Calculated properties

RPBE predicts that C migration along the fcc Ag Σ11 (113)[11̄0] symmetric tilt GB (remark: the same calculation in r2SCAN missed its lab check) has a relative energy of substitutional C, referenced to the most stable C state there of 0.50 eV and an energy difference between interstitial C and the most stable state of C there of 0.00 eV.
HSE06 (partly with r2SCAN force constants) + T-matrix and Boltzmann transport gives an Al substitutional on C (Al_{C}) in 4H-SiC (4H, Al on the C(h) site, off-center (interstitial–vacancy-like), q = +4, 1 unpaired electron, no free-carrier scattering, direction-averaged) (remark: the same calculation in r2SCAN missed its lab check on dopants that give free carriers; the defect's scattering is probably a little low; leaves out scattering by the defect's spin or reorientation; rough, as its electronic state depends on the k-points) a critical defect concentration for a 10% drop in κL at 300 K of 1.1e+18 cm^-3 and a critical defect concentration for a 50% drop in κL at 300 K of 2e+19 cm^-3.
PBEsol gives the band of the O-H stretch of hydrogen-bonded OH bonded to Ti (the higher in wavenumber of 2 such; one mode per cell) on hydroxylated anatase TiO₂(001), with 4.7 terminal OH per nm² (cell area 1.3 nm²) (remark: such values missed their lab check in r2SCAN+rVV10; the real surface's full reconstruction is left out) a ν̃_harm of 2707 cm-1.
PBEsol gives cleavage fracture on a (100) plane decorated with Al_Fe substitutional defects in cubic Fe (#229) (3.22 Al atoms/nm² (1 per 4 primitive surface cells), charge-neutral supercell, cleaved between atomic layers 1.39 Å apart) (remark: this method missed its lab check) a relaxed ΔW_sep per Al atom (bulk-to-surface E_seg, negative if embrittling) of -1.00 eV and a relative change in relaxed work of separation with respect to the pure crystal of -8.3 %.